Calculated properties

| Compound | System | Method | Remark | Average bond length at the Cd sites [angstrom] | Shortest Cd bond length [angstrom] | Effective number of neighbours coordinating cadmium | Maximum cadmium offset with respect to its site in the ideal structure [angstrom] | Average bond length at the Mg sites [angstrom] | Shortest Mg bond length [angstrom] |
|---|---|---|---|---|---|---|---|---|---|
| Cd-alloyed rock-salt MgO containing 8 Cd in place of Mg per 16 formula units | single stress-free SQS cell, P1 | r2SCAN+rVV10 | not checked against measurements | 2.295 | 2.220 | 5.9 | 0.05 | 2.169 | 2.081 |